{"formula": "alpha-quartz silicon(IV) oxide", "sg": "P3_221, trigonal", "case": "gold-for-silicon substitution, charge -2, spin 1/2, about C1 symmetry, nucleus: O with 1 Si at 1.55 Å and 1 Au at 2.38 Å, 2.38 Å from the atom with the most spin", "xc": "r²SCAN on HSE06 geometries", "remark": "in a test radical the isotropic part was over 25% off the all-electron value", "isotropic hyperfine interaction with the oxygen-17 nucleus [MHz]": -33.0, "A_dip(¹⁷O) (A∥ = A_iso + 2A_dip) [MHz]": -11.5}
{"formula": "gas-phase dissociative ionization e⁻ + Mo(OMe)3 → Mo(OMe)2 + OCH3⁺ (rearranged) + 2 e⁻", "xc": "CCSD(T)//ωB97X-D3(BJ)", "remark": "not checked against measurements; a ground state's spin is unsure", "thermochemical threshold at 0 K [eV]": 11.12}
{"formula": "the aqueous cleavage of the In-Sb bond of InCl2(H2O)-SbH2 (a cluster model of InSb) by H3PO4", "case": "3 further explicit waters, etchant at 1 mol/L, a path on which the metal first binds the new group", "xc": "r²SCAN-D4/SMD//B3LYP-D4", "remark": "this method missed its lab check; the change with temperature is unreliable; the metal has fewer neighbors than in many solids, so may react far more easily than its film; the metal may hold too few waters; ωB97M-V's barriers on metals are below measured ones", "log10 of the Eyring rate constant per bond (s⁻¹) at 80 °C and 1 M etchant": -1.9, "log10 of the Eyring rate constant per bond (s⁻¹) at 160 °C and 1 M etchant": -0.9}
{"formula": "anatase TiO2", "sg": "I41/amd", "case": "Ba on Ti's site", "xc": "r²SCAN", "nearest-neighbour Ba–O distance, charge state 0 [Å]": 2.38, "distance of the Ba atom from the lattice site, charge 0 [Å]": 1.04, "nearest-neighbour Ba–O distance, charge state -2 [Å]": 2.32, "distance of the Ba atom from the lattice site, charge -2 [Å]": 0.70}
{"formula": "Si (elemental silicon)", "sg": "Fd-3m, cubic", "case": "interstitial Ag at the (111) extrinsic stacking fault, net charge +1, measured from its minimum-energy position in the bulk", "xc": "HSE06 on r²SCAN geometries (VASP)", "remark": "not checked against measurements", "segregation energy at a site with 4 silicon neighbours, 0.4 Å from the fault centre [eV]": -0.032, "segregation energy at a site with 6 silicon neighbours, 3.1 Å from the fault centre [eV]": -0.248}
{"formula": "amorphous oxide with a metal composition of In:Ga:Zn = 1:2:1", "case": "Zn atom (bonded to 4 O at 1.88 to 2.09 Å), defect-free quenched configuration #1", "xc": "r²SCAN", "remark": "such values missed their lab check; a learned potential made the glass", "electric quadrupole interaction constant C_Q(⁶⁷Zn) [MHz]": 50.7, "quadrupolar asymmetry parameter η_Q": 0.63}
{"formula": "gas-phase reaction ScCl2(OMe) → ScCl2 + OMe", "xc": "PBE0-D3(BJ)", "d_reactant(Sc-O), leaving ligand [Å]": 1.817, "total WMBO to the leaving ligand": 1.06, "relaxed force constant of the bond that breaks [N/m]": 414, "Bader charge of the leaving ligand in the reactant [e]": -0.61, "D_e to unrelaxed fragments [kJ/mol]": 489}
{"formula": "Mo", "sg": "Im-3m", "case": "Cr on Mo's site", "xc": "r²SCAN", "local moment of the impurity atom [μB]": 1.1, "difference in total spin moment between the defective and perfect supercells, M(defect) − M(perfect) [μB]": 0.6}
{"formula": "OH⁻ attack on an In(OH)2(H2O)-AsH2 cluster representing InAs with In–As bond rupture in aqueous medium", "case": "microsolvated by 3 additional H2O, c(etchant) = 1 mol/L, bond hydrolysis", "xc": "r²SCAN-D4/SMD//B3LYP-D4", "remark": "this method missed its lab check; no saddle was found, so a constrained structure stands in for it; includes the metal's uptake of water; the metal may hold too few waters", "Gibbs energy of the first transition state relative to the separated reactants (In-As breaks, 25 °C) [kJ/mol]": 64.7}
{"formula": "RuF3 adsorbed on Ru/Si-terminated CsCl-type RuSi(110)", "xc": "detailed balance with unit sticking on RPBE//rev-vdW-DF2", "remark": "the same calculation in rev-vdW-DF2 missed its lab check on binding energies", "common logarithm of the desorption rate coefficient k_des in s⁻¹ at 200 °C": -8.3, "common logarithm of the desorption rate coefficient k_des in s⁻¹ at 300 °C": -3.4, "common logarithm of the desorption rate coefficient k_des in s⁻¹ at 400 °C": -0.1}
{"formula": "GaP", "sg": "F-43m", "case": "90° Shockley partial, Burgers vector 1/6⟨112⟩, line along ⟨110⟩, glide plane (111), core structure: glide set, with the single-period reconstruction, dipole array with cores 19 Å apart", "xc": "r²SCAN", "remark": "not checked against measurements; the cell has little or no gap, so it may not be converged", "minimum bond angle at the P core [deg]": 97, "widest bond angle at the phosphorus core [deg]": 134}
{"formula": "gaseous SeO2F2", "case": "name: difluorodioxoselenium", "xc": "PBE0-D3(BJ)//ωB97X-D3(BJ)", "remark": "not checked against measurements", "IE_v [eV]": 12.99, "adiabatic ionization potential [eV]": 12.52, "EA (vertical) [eV]": 0.89, "VDE of the anion [eV]": 4.92}
{"formula": "polar Pca2₁ phase of HfO2 with 3.12 cat.% La and 3.12 cat.% Ta", "case": "fully relaxed, one Hf30LaTaO64 special quasirandom structure (SQS), single-domain, x_1 along the long axis and x_3 along P, with P referenced to fluorite", "xc": "HSE06", "remark": "not checked against measurements", "elastic constant C44 [GPa]": 97, "elastic constant C55 [GPa]": 86, "elastic constant C66 [GPa]": 130}
{"formula": "SiCl3CH3(ads) on NbSi2(10-12) with Si termination", "xc": "detailed balance with unit sticking on optB88-vdW//rev-vdW-DF2", "remark": "the same calculation in rev-vdW-DF2 missed its lab check on binding energies", "common logarithm of the desorption rate coefficient k_des in s⁻¹ at 200 °C": 11.0, "common logarithm of the desorption rate coefficient k_des in s⁻¹ at 300 °C": 11.8, "common logarithm of the desorption rate coefficient k_des in s⁻¹ at 400 °C": 12.3}
{"formula": "decomposition of surface-bound CH2CH2CHC to surface-bound CHCH2CHC and hydrogen adatom on Ru(0001)", "xc": "harmonic transition-state theory on optB88-vdW//rev-vdW-DF2", "remark": "the same calculation in rev-vdW-DF2 missed its lab check on barriers", "log10 of the forward rate constant in s⁻¹ at 200 °C": 9.3, "log10 of the forward rate constant in s⁻¹ at 300 °C": 10.0, "log10 of the forward rate constant in s⁻¹ at 400 °C": 10.4, "log10 of the reverse rate constant in s⁻¹ at 300 °C, per site at unit coverages": 6.8}
{"formula": "Mo in place of one Si atom 4.5 Å below the Si-terminated IrSi(011) surface", "case": "axes b < a < c", "xc": "rev-vdW-DF2", "remark": "this method missed its lab check on pure metals; a whole plane shifted sideways, so it may depend on the slab's size", "ΔE_sub (Mo from Mo(s), Si to Si(s)) [eV]": 2.10}